Calculated properties

Crystal, Symmetry, Case, Theory, Remark, Result
PtZn2O4, No. 95, T = 600 K, r²SCAN, -, cubic anharmonic force as a percentage of the harmonic force at classical thermal displacements 21; % of heat-carrying phonon scattering from 4ph processes 10; wave-like tunneling share of κ_L in percent 6
KIn3Cr2O8(OH)6, R-3m, electrons, r2SCAN + spin-orbit coupling, "The electrons are so heavy that they may hop rather than move in bands, which the calculation assumes", S at carrier concentration 1e+18 cm⁻³ and T = 300 K -767 uV/K; S at carrier concentration 1e+19 cm⁻³ and T = 300 K -569 uV/K; S at carrier concentration 1e+20 cm⁻³ and T = 300 K -370 uV/K; S at carrier concentration 1e+21 cm⁻³ and T = 300 K -171 uV/K
palladium phosphide sulfide, No. 60, conduction-band electrons, r2SCAN + spin-orbit coupling, "The undoped crystal's own electrons and holes change the coefficient by 10 μV/K or more up to 10¹⁸ per cm³ at 900 K, and the second set's often at heavier doping and lower temperature too. Those values hang on the gap, and on giving electrons and holes the same relaxation time. r2SCAN usually makes a gap too narrow. HSE06 gives these bands a gap of 1.80 eV", S at carrier concentration 1e+18 cm⁻³ and T = 300 K -602 uV/K; S at carrier concentration 1e+19 cm⁻³ and T = 300 K -405 uV/K; S at carrier concentration 1e+20 cm⁻³ and T = 300 K -211 uV/K; S at carrier concentration 1e+21 cm⁻³ and T = 300 K -50 uV/K
MgInCrO4, P4122, at 300 K, r2SCAN+U, -, lattice heat conductivity 23 W/m-K; isotopically pure lattice thermal conductivity 23 W/m-K; lattice thermal conductivity including grain-boundary scattering (100 nm grains) 7.3 W/m-K; phonon thermal diffusivity 8.4 mm²/s; volumetric specific heat at constant volume 2.69 MJ/(m³ K); heat-capacity-weighted phonon–phonon linewidth in per cent of frequency 0.77